compound  symmetry  case  functional  result
CuSnBi  P63mc  external pressure of 4 GPa  LAK  D(E) averaged from about 0.2 eV below to about 0.2 eV above EF 0.358 states/eV per atom
TiMoRu3Ni3  P4mm  -  DFT (PBEsol)  D(E) averaged from about 0.2 eV below to about 0.2 eV above EF 0.778 states/eV per atom; shear modulus (VRH average) 123.2 GPa; Hill-averaged Young's modulus 319.1 GPa; elastic stiffness coefficient c11 375.9 GPa; elastic stiffness coefficient c12 193.8 GPa; elastic stiffness coefficient c13 209.2 GPa
VSn2S5Se  P3m1  -  r2SCAN+D3(BJ)  D(E) averaged from about 0.2 eV below to about 0.2 eV above EF 0.174 states/eV per atom; spin polarization near the Fermi level 87.17 %; largest local spin magnetic moment μ_spin 1.335 Bohr magnetons
Zr4AgZn  P4/mmm  -  TPSS  D(E) averaged from about 0.2 eV below to about 0.2 eV above EF 0.849 states/eV per atom
TiNiSi4  P4/mmm  (100) plane strained biaxially by -0.8%  SCAN+rVV10  D(E) averaged from about 0.2 eV below to about 0.2 eV above EF 0.347 states/eV per atom; E_strain 1.498 meV atom⁻¹; direction-averaged in-plane stress σip (positive for tension) -2.537 GPa
rock-salt zirconium nitride  -  +2.4% axial strain in the [001] direction  HSEsol  D(E) averaged from about 0.2 eV below to about 0.2 eV above EF 0.278 states/eV per atom; average electron speed at the Fermi level 11.83 10⁵ m/s; E_strain 11.76 meV atom⁻¹; axial stress under uniaxial loading (tensile positive) 12.29 GPa
Ti4NbC4  I4/m  -  DFT-LDA  D(E) averaged from about 0.2 eV below to about 0.2 eV above EF 0.432 states/eV per atom
W3Mn  Cmmm  -  r2SCAN+SOC  D(E) averaged from about 0.2 eV below to about 0.2 eV above EF 0.630 states/eV per atom; largest local spin magnetic moment μ_spin 2.920 Bohr magnetons; maximum absolute local orbital moment 0.064 Bohr magnetons
A15 Ti3Ir  -  (001)-plane biaxial strain: +3.6%, cell clamped out of plane  DFT (PBEsol)  D(E) averaged from about 0.2 eV below to about 0.2 eV above EF 1.403 states/eV per atom; E_strain 42.01 meV atom⁻¹; direction-averaged in-plane stress σip (positive for tension) 11.31 GPa
Hf3S4Te2  C2/m  (100) plane strained biaxially by +1%  mBEEF  D(E) averaged from about 0.2 eV below to about 0.2 eV above EF 0.098 states/eV per atom
TiV3  Cmcm  -  DFT-LDA  D(E) averaged from about 0.2 eV below to about 0.2 eV above EF 1.704 states/eV per atom
BaIr2Ru  R3m  -  r2SCAN meta-GGA  D(E) averaged from about 0.2 eV below to about 0.2 eV above EF 1.175 states/eV per atom; average electron speed at the Fermi level 2.701 10⁵ m/s